Computed values

* Ar + Re system (two neutral atoms in free space), lowest electronic state found: scalar-relativistic r2SCAN E<sub>HOMO</sub> at R = 0.7 Å -5.90 eV, E<sub>HOMO</sub> at R = 0.8 Å -5.13 eV, E<sub>HOMO</sub> at R = 0.9 Å -4.57 eV, E<sub>HOMO</sub> at R = 1 Å -5.23 eV, E<sub>HOMO</sub> at R = 1.1 Å -4.54 eV, E<sub>HOMO</sub> at R = 1.2 Å -4.38 eV
* Ar + Kr system (two neutral atoms in free space), lowest electronic state found: scalar-relativistic r2SCAN E<sub>HOMO</sub> at R = 0.2 Å -5.50 eV, E<sub>HOMO</sub> at R = 0.25 Å -6.15 eV, E<sub>HOMO</sub> at R = 0.3 Å -5.90 eV, E<sub>HOMO</sub> at R = 0.35 Å -6.01 eV, E<sub>HOMO</sub> at R = 0.4 Å -5.03 eV, E<sub>HOMO</sub> at R = 0.45 Å -4.46 eV
* isolated neutral Nb–Nb atom pair, lowest electronic state found: scalar-relativistic r2SCAN E<sub>HOMO</sub> at R = 0.3 Å -1.29 eV, E<sub>HOMO</sub> at R = 0.35 Å -2.98 eV, E<sub>HOMO</sub> at R = 0.4 Å -1.51 eV, E<sub>HOMO</sub> at R = 0.45 Å -3.12 eV, E<sub>HOMO</sub> at R = 0.5 Å -3.26 eV, E<sub>HOMO</sub> at R = 0.6 Å -3.35 eV
* Si + Zr system (two neutral atoms in free space), lowest electronic state found: scalar-relativistic r2SCAN E<sub>HOMO</sub> at R = 0.5 Å -4.23 eV, E<sub>HOMO</sub> at R = 0.6 Å -4.39 eV, E<sub>HOMO</sub> at R = 0.7 Å -4.35 eV, E<sub>HOMO</sub> at R = 0.8 Å -4.36 eV, E<sub>HOMO</sub> at R = 0.9 Å -3.98 eV, E<sub>HOMO</sub> at R = 1 Å -3.90 eV
* O + Hg system (two neutral atoms in free space), lowest electronic state found: scalar-relativistic r2SCAN E<sub>HOMO</sub> at R = 0.2 Å -3.84 eV, E<sub>HOMO</sub> at R = 0.25 Å -4.09 eV, E<sub>HOMO</sub> at R = 0.3 Å -6.37 eV, E<sub>HOMO</sub> at R = 0.35 Å -6.87 eV, E<sub>HOMO</sub> at R = 0.4 Å -6.91 eV, E<sub>HOMO</sub> at R = 0.45 Å -7.18 eV
* an isolated pair of neutral K and Au atoms, lowest electronic state found: scalar-relativistic r2SCAN E<sub>HOMO</sub> at R = 2.2 Å -4.41 eV, E<sub>HOMO</sub> at R = 2.4 Å -4.44 eV
* Mg + Lu system (two neutral atoms in free space), lowest electronic state found: scalar-relativistic r2SCAN E<sub>HOMO</sub> at R = 0.6 Å -3.06 eV, E<sub>HOMO</sub> at R = 0.7 Å -3.13 eV, E<sub>HOMO</sub> at R = 0.8 Å -3.56 eV, E<sub>HOMO</sub> at R = 0.9 Å -3.39 eV, E<sub>HOMO</sub> at R = 1 Å -3.16 eV, E<sub>HOMO</sub> at R = 1.1 Å -3.22 eV
* Sc + I system (two neutral atoms in free space), lowest electronic state found: scalar-relativistic r2SCAN E<sub>HOMO</sub> at R = 2 Å -3.71 eV, E<sub>HOMO</sub> at R = 2.2 Å -2.95 eV, E<sub>HOMO</sub> at R = 2.4 Å -3.30 eV